Calculated properties

Calculations on the reaction CH2* → CH* + H* on Co/Si-terminated CoSi(100) with harmonic transition-state theory on RPBE//rev-vdW-DF2 yield a log10 k_f(200 °C) in s⁻¹ of 5.8, a log10 k_f(300 °C) in s⁻¹ of 7.1, a log10 k_f(400 °C) in s⁻¹ of 8.0 and a log10(k_rev/s⁻¹) at 300 °C, per site at unit coverages of 9.8.
With B2GP-PLYP-D3(BJ)//ωB97X-D3(BJ), we obtain for dissociative ionization of gaseous MoSCl into MoCl + S⁺ + 2 e⁻ by electron impact (remark: not checked against measurements) a thermochemical threshold E_th(0 K) of 14.76 eV.
With LAK ΔSCF on r2SCAN geometries, we obtain for a Hf atom (bonded to 1 H at 1.95 Å, 5 O at 2.01 to 2.50 Å and 1 N at 2.52 Å; bonded to the added H; 2.6 Å into the monoclinic HfO2(010) from the electrode's outer plane) at H on O's site (1.8 Å into the monoclinic HfO2(010) from the electrode's outer plane) in a stack of m-HfO2(010) with TiN(001) top and bottom electrodes (remark: atoms' shifts narrowly missed their lab check; one small model of the interface; the stack has a lower, rebuilt form; without the defect, a final state screened by an electron from the metal, up to 1 eV under the poorly screened one; a final state screened by an electron from the metal, up to 1 eV under the poorly screened one; the frozen core made Hf's shifts 21% too large in test molecules) a ΔE_B(Hf 4f) relative to the same atom in the defect-free system of 0.34 eV.
With rev-vdW-DF2//r2SCAN+rVV10, we obtain for NH3 on the clean bixbyite Y2O3(111) surface (intact molecule, surface coverage 0.52 nm^-2) an E_slab+ads − E_slab − E_ads,free of -0.91 eV.
With HSE06, we obtain for Al on Ga's site next to interstitial N in wurtzite GaN in P63mc (charge +1, spin 1, about Cs symmetry, nucleus: Ga with 4 N at 1.90 to 1.98 Å, 2.68 Å from the atom with the most spin) (remark: the isotropic part lacks core polarization) an isotropic hyperfine parameter a(⁶⁹Ga) of 44.1 MHz and a b(⁶⁹Ga) (axial hf term, A∥ = a + 2b) of 11.0 MHz.
Calculations on a shorted capacitor of tetragonal (P4mm) KNbO3 (001) between Al(001) electrodes (16 cation planes thick, ending in NbO2 below and KO above, fcc Al strained to fit the film, abrupt single-domain model, at the top electrode) with PBEsol on r2SCAN+rVV10 geometries (remark: the same calculation in r2SCAN+rVV10 missed its lab check; an electrode reconstructed; sensitive to the k-mesh; carriers spilled into the film in r2SCAN+rVV10, so barriers and fields reflect a pinned band edge, not the interface; includes any change in the interface's bonding) yield a change in electron barrier height on polarisation reversal (pointing away from the electrode minus towards it) of 0.25 eV.
With r2SCAN, we obtain for an O atom (bonded to 1 In and 3 Zn; 3.82 Å from the defect) at interstitial H (charge -1; as a hydroxyl; nearest metals Zn at 2.3 Å, Zn at 2.4 Å, Zn at 2.5 Å, Zn at 2.7 Å and Zn at 2.9 Å) in amorphous indium zinc oxide with an atomic In:Zn ratio of 1:3 (remark: such values missed their lab check; a learned potential made the glass; it may ionize in a larger cell; metals trap two of the electrons, and in HSE06 such forms are almost never as stable as charge +1; includes a lasting rearrangement of the glass) a C_Q(¹⁷O) of -2.48 MHz and a η_Q of 0.38.
With LDA, we obtain for RP-phase Sr3Ti2O7 ((001)-oriented single-domain I4/mmm film, misfit strain u_m = 0%, parent RP axes ordered a ≤ b, 0 K, fixed-strain boundary conditions) (remark: the same calculation in r2SCAN+rVV10 missed its lab check) a relative permittivity normal to the film between −1 and +1 MV/cm of 27.0, a field-induced polarization perpendicular to the film at 1 MV/cm of 2.30 μC/cm2 and a dielectric energy storage density under a field of 1 MV/cm perpendicular to the film of 1.15 J/cm³.
Calculations on a Cl atom (bonded to Si of the surface) of reacted MoCl5 (split into Cl3Mo (on Co and Si), Cl (on Co and Si) and Cl (on Si)) on CoSi2(111) (bare, Si-Co-Si termination) (at a coverage of 0.91/nm²) with r2SCAN ΔSCF on r2SCAN+rVV10 geometries (remark: its lab check passed, but had no case like this; other products may be lower) yield a Cl 2p3/2 core-level binding energy (CLBE, Fermi-level reference, aligned to one measured peak) of 198.30 eV.
With r2SCAN+rVV10, we obtain for a C atom (bonded to O and W, and to 3 Ru of the surface; one of 2 alike) of intact adsorbed W(CO)6 on bare Ru(0001) (coverage 0.99 per nm²) (remark: at best metastable, as a reacted form is lower) a C-O bond distance of 1.25 Å, a C-W bond distance of 2.40 Å, a shortest adsorbate–surface C–Ru distance of 2.05 Å, a C-Ru bond length to surface (max) of 2.22 Å and a height above the topmost non-hydrogen atom of the adsorbate-free surface of 1.5 Å.
Calculations on the P_Al defect 2.1 Å beneath the Al/Ni-terminated (110) surface of NiAl with rev-vdW-DF2 yield a height h of P above the top atoms of the bare surface of -2.14 Å, an off-site displacement of P of 0.01 Å, a distance from the phosphorus atom to its nearest nickel neighbor of 2.27 Å, a QTAIM charge of P of -0.37 e and a maximum relaxation distance of any host atom of 0.15 Å.
Calculations on a slab model of the orthorhombic Pca21 ZrO2 (100) surface (free-standing, 6 cation layers) (unpassivated film, in-plane lattice biaxially strained by +1.5%, c is the polar axis) with LDA on r2SCAN+rVV10 geometries (remark: not checked against measurements) yield a parent-crystal energy at the film's strain, referenced to the bulk monoclinic P21/c phase at zero strain of 84.3 meV per cation.
With r2SCAN+rVV10, we obtain for O adatom on a freestanding 2H-MoSe2 monolayer (remark: the same atoms are lower as another defect; not checked against measurements) a binding energy of the free neutral atom to the sheet (positive if bound) of 2.52 eV.
With PBE0-D3(BJ)/SMD//B3LYP-D4, we obtain for Ga-As bond breaking by H3PO4(aq) in GaAs modeled as a Ga(OH)2(H2O)-AsH2 cluster (1 M etchant, 3 more waters treated explicitly, bond from the metal to the incoming group forms first) (remark: this method missed its lab check; includes the metal's uptake of water; the metal may hold too few waters) a G_rel of the reactant complex (RC) at 25 °C, with the infinitely separated reactants set to zero of -27.4 kJ/mol, a Gibbs free energy of the first transition state (Ga-O bond formation) relative to the separated reactants at 25 °C of 2.1 kJ/mol, a free energy of intermediate 1 (bond not yet cleaved, new ligand other than water bound to the metal) at 25 °C with respect to the separated reactants of -45.0 kJ/mol, a Gibbs free energy of TS2 (2 H transfers) relative to the separated reactants at 25 °C of 16.7 kJ/mol, a ΔG(IM2) relative to isolated reactants (bond unbroken, new metal-bound group other than H₂O, T = 25 °C) of -4.6 kJ/mol and a product-complex free energy at 25 °C, referenced to the free reactants of -17.4 kJ/mol.
Calculations on the bcc Mo(110) / Al-terminated θ-CuAl2(110) junction (lower crystal first, 15:5 ratio of surface cells, max. strain 2.8%, 2° between close-packed directions of adjacent crystals) with PBEsol (remark: the same calculation in r2SCAN missed its lab check; an idealized interface) yield a W_adh, CuAl2 on Mo of 3.29 J m-2.
With RPBE//rev-vdW-DF2, we obtain for RhCl(PF3)2 on C2H5-precovered Rh(111) (5.1 C2H5/nm²) (periodic surface cell of 1.57 square nanometres) (remark: a rough estimate, and no saddle) a ΔE_pen of the molecule through the layer, relative to the free gas-phase molecule of 1.12 eV.
With r2SCAN+rVV10, we obtain for the etch step Cl2(g) → Cl (on 1 Hf and 1 O) + Cl (on 1 Hf) (Cl2 breaking its Cl-Cl bond) on bare a-HfO2 (in-plane supercell area: 1.19 nm2) (remark: not checked against measurements; one patch of a glass that a learned potential made) an intrinsic activation energy (relative to the adsorbed reactant) of 0.05 eV, an energy of the TS referenced to the separated reactants of -0.77 eV and an activation energy of the reverse reaction of 0.81 eV.
With PBEsol + non-self-consistent spin-orbit coupling on rescaled r2SCAN geometries, we obtain for RuSi in Pm-3m (remark: not checked against measurements) a ballistic conductance per cross-sectional area of the bulk crystal for [010] transport at 300 K of 0.439 ×10¹⁵ S/m².
Calculations on an O atom (bonded to 2 In, 1 Ga and 1 Zn; 2.27 Å from the defect) at interstitial H (charge +1; as a hydroxyl; nearest metals Zn at 2.5 Å, Ga at 2.5 Å, In at 2.6 Å, In at 2.8 Å and In at 2.9 Å) in amorphous In-Ga-Zn-O (In:Ga:Zn = 3:1:2) with r2SCAN (remark: not checked against measurements; a learned potential made the glass; without the cell's charged background, about 0.2 eV higher per unit of positive charge; with the core hole its sign may differ) yield a ΔE_B(O 1s, initial state) with respect to the pristine-film O average of 0.50 eV and an O 1s binding energy shift in the initial-state approximation, relative to the same atom without the defect of 0.37 eV.
With rev-vdW-DF2, we obtain for the formation of Ir* and F* from IrF* on the Ir(111) surface with Si preadsorbed at an areal density of 16.5 nm⁻² (periodic surface cell of 1.03 square nanometres) (remark: this method missed its lab check on clean surfaces' barriers; the surface itself rearranges; the layer has a lower arrangement that the search missed; the barrier may be far too high, as the path may not begin at the reactant's lowest pose; counts from the reactant's rearranged layer; the top may be too high, as its layer is in a higher form than the reactant's; the layer is metastable) a reverse barrier referenced to the products adsorbed separately of 1.97 eV.
Calculations on a metal-ferroelectric-metal stack of (001)-oriented P4mm BaTiO3 and Pt(001) electrodes at zero bias (13 cation planes thick, ending in BaO, fcc Pt strained to fit the film, abrupt single-domain model) with PBEsol with a finer k-mesh on r2SCAN+rVV10 geometries (remark: the same calculation in HSE06 missed its lab check) yield an electron barrier height for polarization directed away from the interface of 0.47 eV, an electron Schottky barrier height with polarization pointing toward the interface of 0.88 eV, a p-type SBH (polarization away from the interface) of 1.37 eV and a hole barrier height for polarization directed toward the interface of 0.96 eV.
With r2SCAN, we obtain for yttrium-doped tetragonal ZrO2 (space group P42/nmc) with Y on 6.25% of its cation sites and compensating vacancies on 1.56% of its O sites (ε_xx = ε_yy = +1% referred to the polar phase's (111) plane, this phase's own lowest-energy orientation, one SQS realization, Zr30Y2O63) (remark: not checked against measurements; the tetragonal cell is distorted, and is tetragonal only on average) a direction-averaged optical permittivity of 4.96.
Calculations on the gas-phase ion-pair formation e⁻ + InMe(OtBu) → In(OtBu)⁺ + CH3⁻ + e⁻ with PBE0-D3(BJ)//ωB97X-D3(BJ) (remark: not checked against measurements) yield a thermochemical threshold E_th(0 K) of 8.77 eV.
With r2SCAN-D4//ωB97X-D3(BJ), we obtain for the reactant complex of the gas-phase protolysis TaBr5 + HCOOH → Ta(HCOO)Br4 + HBr (singlet) (remark: not checked against measurements) a 298 K enthalpy referenced to the isolated reactants of -80.8 kJ/mol.